{"formula": "HfPd3 deposited on SiGe(100)", "xc": "r2SCAN with HSE06 band edges", "remark": "this method failed its lab check", "ΦBn [eV]": 0.73, "ΦBp [eV]": 0.30}
{"formula": "orthorhombic YAlO3(110) contacted by trigonal ZrTe2(0001)", "xc": "r2SCAN+rVV10 with HSE06 band edges", "remark": "this method failed a lab check: a barrier's change between two metals on one substrate", "ΦBn [eV]": 4.62, "ΦBp [eV]": 2.74}